Calculated properties

Ba3Ni2TaO9 in Cm | r2SCAN+U | density ρ: 6.85 g/cm3
Cu2NiSnS5 in R3m | r2SCAN | density ρ: 4.61 g/cm3 | crystal binding energy relative to isolated atoms: 3.73 eV/atom | density of states at the Fermi level: 0.374 per eV per atom
Ca7FeTe8 in P3m1 | r2SCAN | density ρ: 4.40 g/cm3 | decomposition energy (negative if stable): 63 meV/atom | crystal binding energy relative to isolated atoms: 3.98 eV/atom
Cs7SbTe in F-43m | r2SCAN+rVV10 | density ρ: 2.27 g/cm3 | decomposition energy (negative if stable): 209 meV/atom | crystal binding energy relative to isolated atoms: 1.66 eV/atom